First-principles data

At the DFT (PBEsol) level, SrAl<sub>2</sub>Te<sub>4</sub> (P4/nbm, No. 125) (under biaxial strain of -2% in the (110) plane) shows an atomic volume of 31.0 Å3/atom.

According to DFT (r2SCAN), InAlBi<sub>2</sub> (Pmmn, No. 59) has an atomic volume of 27.8 Å3/atom.

At the DFT (PBEsol) level, ZrAlC2 (P4/mmm) shows an atomic volume of 11.5 Å3/atom.

At the MACE-MPA-0 (machine-learned potential) level, TaNbMo<sub>3</sub> (R3m, No. 160) shows an atomic volume of 16.6 Å3/atom.

According to DFT (PBEsol), TlVTe<sub>3</sub> (C222<sub>1</sub>, No. 20) has an atomic volume of 27.8 Å3/atom.

At the r²SCAN+rVV10 level, CaCuSi<sub>2</sub> (P6<sub>3</sub>/mmc, No. 194) shows an atomic volume of 18.1 Å3/atom.

According to PET-MAD-S 1.6 (machine-learned potential), Sn<sub>3</sub>HgPb<sub>2</sub>S<sub>6</sub> (P-31m, No. 162) has an atomic volume of 25.0 Å3/atom.

At the r²SCAN+D3(BJ)-ATM level, In<sub>4</sub>GaP<sub>5</sub> (I-4, No. 82) (-3% strain applied along the [100] axis) shows an atomic volume of 24.0 Å3/atom.

According to hybrid DFT (HSE06), La6Cu2SiGeSe14 (P3) (-2.4% uniaxial strain along [1-100]) has an atomic volume of 25.4 Å3/atom.

According to SG4, YRh<sub>2</sub>GeAs (I4mm, No. 107) has an atomic volume of 17.0 Å3/atom.

According to GFN1-xTB (tight binding), In<sub>5</sub>P<sub>2</sub>As<sub>2</sub>Sb (Cm, No. 8) has an atomic volume of 28.4 Å3/atom.

At the DFT-LDA level, pseudocubic Si<sub>3</sub>P<sub>4</sub> (P-43m, No. 215) shows an atomic volume of 17.8 Å3/atom.